Within DFT-PBEsol, a lone Mn adatom at a square-microfaceted A step on Hf(0001) (remark: the same calculation in r2SCAN+rVV10 missed its lab check on barriers; functionals disagree on its spin) is found to have a hop barrier on the terrace at the top of the step of 0.077 eV, a downhill hopping barrier across the step, from the upper edge of 0.387 eV, an additional step-edge barrier for hopping down, taken as descent saddle energy minus terrace saddle energy of 0.314 eV, an activation energy for step descent via the exchange mechanism, starting at the upper edge of 0.387 eV and an Ehrlich–Schwöbel barrier via atomic exchange (saddle-point energy at the step minus that on the terrace) of 0.314 eV.
Within r2SCAN+rVV10, a lone In adatom at a square-microfaceted A step on Os(0001) (remark: this method missed its lab check on barriers) is found to have a hop barrier on the terrace at the top of the step of 0.059 eV, an energy barrier for hops parallel to the step, at its lower edge of 0.495 eV and an additional step-edge barrier for hopping down, taken as descent saddle energy minus terrace saddle energy of 0.086 eV.
a single Mo adatom at a close-packed step of V(110) was studied in DFT-PBEsol (remark: the same calculation in r2SCAN+rVV10 missed its lab check on barriers; the adatom is metastable, as it's lower once it enters or rearranges the surface), where its hop barrier on the terrace at the top of the step equals 0.227 eV, its energy barrier for hops parallel to the step, at its lower edge equals 0.231 eV, its downhill hopping barrier across the step, from the upper edge equals 1.498 eV, its additional step-edge barrier for hopping down, taken as descent saddle energy minus terrace saddle energy equals 1.230 eV, its activation energy for step descent via the exchange mechanism, starting at the upper edge equals 0.069 eV and its Ehrlich–Schwöbel barrier via atomic exchange (saddle-point energy at the step minus that on the terrace) equals -0.199 eV.
Within r2SCAN+rVV10, a single Ti adatom at a close-packed step of Rh(100) (remark: this method missed its lab check on barriers; the program warned about an electronic state; the slab's magnetism may be an artefact) is found to have a hop barrier on the terrace at the top of the step of 0.747 eV, an energy barrier for hops parallel to the step, at its lower edge of 0.689 eV, a downhill hopping barrier across the step, from the upper edge of 1.326 eV, an additional step-edge barrier for hopping down, taken as descent saddle energy minus terrace saddle energy of 0.860 eV, an activation energy for step descent via the exchange mechanism, starting at the upper edge of 0.743 eV and an Ehrlich–Schwöbel barrier via atomic exchange (saddle-point energy at the step minus that on the terrace) of 0.277 eV.
Within RPBE, a lone Cr adatom at a square-microfaceted A step on Pd(111) (remark: the same calculation in r2SCAN+rVV10 missed its lab check on barriers; the slab's magnetism may be an artefact) is found to have a hop barrier on the terrace at the top of the step of 0.071 eV, an energy barrier for hops parallel to the step, at its lower edge of 0.443 eV, a downhill hopping barrier across the step, from the upper edge of 0.523 eV, an additional step-edge barrier for hopping down, taken as descent saddle energy minus terrace saddle energy of 0.494 eV, an activation energy for step descent via the exchange mechanism, starting at the upper edge of 0.161 eV and an Ehrlich–Schwöbel barrier via atomic exchange (saddle-point energy at the step minus that on the terrace) of 0.131 eV.
a single Mg adatom at a B step (with a triangular microfacet) of Zn(0001) was studied in r2SCAN+rVV10 (remark: this method missed its lab check on barriers), where its hop barrier on the terrace at the top of the step equals 0.015 eV, its energy barrier for hops parallel to the step, at its lower edge equals 0.172 eV, its downhill hopping barrier across the step, from the upper edge equals 0.080 eV, its additional step-edge barrier for hopping down, taken as descent saddle energy minus terrace saddle energy equals -0.026 eV, its activation energy for step descent via the exchange mechanism, starting at the upper edge equals 0.031 eV and its Ehrlich–Schwöbel barrier via atomic exchange (saddle-point energy at the step minus that on the terrace) equals -0.074 eV.
a single Nb adatom at a close-packed step of W(110) was studied in RPBE (remark: the same calculation in r2SCAN+rVV10 missed its lab check on barriers), where its hop barrier on the terrace at the top of the step equals 0.647 eV, its energy barrier for hops parallel to the step, at its lower edge equals 0.681 eV, its downhill hopping barrier across the step, from the upper edge equals 1.813 eV, its additional step-edge barrier for hopping down, taken as descent saddle energy minus terrace saddle energy equals 1.619 eV, its activation energy for step descent via the exchange mechanism, starting at the upper edge equals 1.356 eV and its Ehrlich–Schwöbel barrier via atomic exchange (saddle-point energy at the step minus that on the terrace) equals 1.162 eV.
Within DFT-PBEsol, a single Ni adatom at a close-packed step of Ir(100) (remark: the same calculation in r2SCAN+rVV10 missed its lab check on barriers; functionals disagree on its spin) is found to have a hop barrier on the terrace at the top of the step of 0.908 eV, an energy barrier for hops parallel to the step, at its lower edge of 0.835 eV, a downhill hopping barrier across the step, from the upper edge of 1.185 eV, an additional step-edge barrier for hopping down, taken as descent saddle energy minus terrace saddle energy of 0.243 eV, an activation energy for step descent via the exchange mechanism, starting at the upper edge of 1.747 eV and an Ehrlich–Schwöbel barrier via atomic exchange (saddle-point energy at the step minus that on the terrace) of 0.806 eV.